Compound; System; Method; Remark; Result
hexagonal wurtzite Al0.75Sc0.25N having Mg on 6.25% of its cation sites and compensating vacancies on 2.08% of its N sites; stress-free, one quasi-random Al33Sc12Mg3N47 cell, single domain; r²SCAN+rVV10; not checked against measurements; "second-order elastic constant C11 301 GPa; second-order elastic constant C12 143 GPa; second-order elastic constant C13 121 GPa; second-order elastic constant C33 219 GPa; second-order elastic constant C44 98 GPa"
gas-phase reaction between SiH2Cl2 and SiF2 yielding the insertion product SiHCl2SiHF2; -; transition-state theory with Eckart tunneling on ωB97M-V//ωB97X-D3(BJ); "this method missed its lab check on rates; may be far slower at low pressure"; "log10(k∞/k_coll) at 100 °C -22.0; log10(k∞/k_coll) at 200 °C -18.5; log10(k∞/k_coll) at 300 °C -16.1; log10(k∞/k_coll) at 400 °C -14.4"